DFT results

- OH-terminated m-HfO₂(1̄11) (terminal OH: 2.3 nm⁻², bridging OH: 2.3 nm⁻²), C atom (bonded to O and W; one of 5 alike) of intact adsorbed W(CO)6, 0.76 nm⁻² coverage: PBEsol ΔSCF on r²SCAN+rVV10 geometries (remark: its lab check passed, but had no case like this; a bond of the surface opens) core-level C 1s binding energy (from the vacuum level of the adsorbate-free surface, calibrated to one measured line) 291.60 eV
- clean Si(001)-(2×1) under +1.5% biaxial strain, reaction Ge2H6(g) → GeH3* + GeH3* (dissociative adsorption; the two halves go to facing atoms of two dimer rows) at whichever two nearby dimer atoms give the lowest path (bare Si and bare Si), cell cross-section 2.44 nm² parallel to the surface: RPBE//r²SCAN+rVV10 (remark: r2SCAN+rVV10 missed its lab check on barriers; a barrierless path may exist; a spin crossing wasn't calculated; the path was followed in a higher electronic state) activation barrier (from the adsorbed state) 0.63 eV, transition-state energy (relative to the separated reactants) 0.76 eV, reverse barrier 2.15 eV, overall barrier (largest rise from any state to a later one) 0.76 eV
- single Rh adatom on Rh(111) under 1.5% biaxial compressive strain: r²SCAN+rVV10 (remark: not checked against measurements; the slab's magnetism may be an artefact) hopping diffusion barrier in the easiest direction 0.112 eV
- SiFI₃(a) → SiFI₂(a) + I(a) on NiSi(111)-Ni/Si: RPBE//rev-vdW-DF2 (remark: not checked against measurements) reaction energy (each species adsorbed separately) -1.54 eV
- gas-phase dissociative ionization e⁻ + WMe4 → WMe3⁺ + CH3 + 2 e⁻: CCSD(T)//ωB97X-D3(BJ) (remark: not checked against measurements; a ground state's spin is unsure) thermochemical threshold energy at 0 K 9.92 eV
- beta-Si₃N₄, B–H defect pair (B_Si–Hᵢ), net magnetization 0 μB (q = 0), 1 μB (q = -1), metastable geometry for q = 0: HSE06 (remark: a lower electronic state was found; one charge is never the lowest (negative U); the carrier changes its orbital on the way; one vibration describes it poorly; from an extrapolated curve; such barriers missed their lab check, and real ones can be far lower) classical capture barrier from the configuration-coordinate curves (electron capture at charge 0) 0.43 eV
- InAs, arsenic vacancies, charge state +3, free-carrier scattering neglected, defect concentration 1 × 10²⁰ cm⁻³: r²SCAN + T-matrix and Boltzmann transport (remark: this method missed its lab check on dopants that give free carriers; the defect's scattering is probably a little low; the host's gap nearly or wholly closes in this functional; a lower structure may have been missed; this charge state may not be the stable one) lattice thermal conductivity at 200 K 10.9 W/(m K), lattice thermal conductivity at 400 K 6.69 W/(m K), lattice thermal conductivity at 600 K 4.90 W/(m K)
- zinc blende GaN with Gd on 33.3% of the cation sites, stress-free, one quasi-random Ga32Gd16N48 cell: r²SCAN (remark: not checked against measurements) energy relative to the wurtzite phase 63.5 meV per formula unit
- gas-phase dissociation WCl5(NHMe)⁻ → WCl4(NHMe)⁻ + Cl: ωB97M-V//ωB97X-D3(BJ) (remark: not checked against measurements; far from the other functionals) dissociation energy at 0 K 2.70 eV
- gaseous ZrClBr2⁻, triplet, anion of: dibromochlorozirconium: ωB97M-V//ωB97X-D3(BJ) (remark: the singlet is spin-contaminated, so the true gap may differ much; a ground state's spin is unsure) electronic energy of the singlet relative to the triplet 0.00 eV
- amorphous In-Ga oxide (In:Ga = 1:1), O atom (bonded to 1 In and 2 Ga; 3.95 Å from the defect) at an O vacancy holding two H (charge +2; as one H on metal and a hydroxyl; the missing O was bonded to 1 In and 2 Ga; nearest metals Ga at 1.8 Å, Ga at 1.9 Å, In at 2.4 Å, Ga at 3.4 Å and In at 3.8 Å): LAK on r²SCAN geometries (remark: such values missed their lab check; a learned potential made the glass) quadrupole coupling C_Q of ¹⁷O 5.71 MHz
- PtSi in Pnma, isolated [100] wire in vacuum, 0.64 nm in diameter,, wire stoichiometry Pt₆Si₆, 12 atoms in the 1D unit cell, temperature 300 K, axial current flow: RPBE on rescaled r²SCAN geometries (remark: not checked against measurements; partly reconstructed from the ideal cut; gapped, so only thermal carriers conduct and the value is very unsure) ballistic conductance 0.0136 G₀, ballistic conductance per cross-sectional area 0.0032 ×10¹⁵ S/m², ratio to the bulk's ballistic conductance per area 0.0074, ratio to the bulk's conductivity (at the same constant relaxation time) 0.0017
- gaseous OsMe⁺, quintet, cation of: methylosmium: ωB97X-D3(BJ) Os-C distance 2.002 Å
- zinc-blende AlAs in F-43m, vacancy of Al next to a vacancy of As, in its lowest form at each charge: HSE06 (remark: it may have changed its form; not checked against measurements) transition level above the valence band top at -2% biaxial strain in the (001) plane in the most favourable orientation (+1/0) 0.549 eV
- amorphous InGaZnO4 (cooled at 270 K/ps), O atom (bonded to 1 Ga and 3 Zn; 2.97 Å from the defect) at interstitial H (charge -1; as H on metal; nearest metals Zn at 1.7 Å, In at 1.9 Å, Zn at 2.6 Å, Ga at 2.8 Å and Ga at 3.0 Å): HSE06 on r²SCAN geometries (remark: such values missed their lab check; a learned potential made the glass; usually not the lowest form at this charge) quadrupole coupling C_Q of ¹⁷O -3.82 MHz
- Si in place of Mo at the MoSi₂(110) (tetragonal) / TaN(0001) (WC-type, Ta-terminated) coincidence interface, Mo-site antisite (1.0 Å from the interface plane, one per 0.71 nm²), 4:9 commensurate cells, misorientation 0.1°, TaN strains 2.8% and 2.5%: r²SCAN (remark: not checked against measurements; an idealized interface, with no sites tried inside the TaN) segregation energy from a substitutional site in bulk MoSi2 (negative if bound) -2.40 eV